Simulation summary

Task: estimate the RPBE on rescaled r2SCAN geometries result for the Mo_Cu-H_i pair in Cu [Fm-3m] (cell with 108 lattice sites, defect–defect distance 4.04 Å, 1 bridging host atom, H 6-fold coordinated to Cu) (remark: not checked against measurements).
Answer: pair binding energy (positive when binding is favorable) 0.064 eV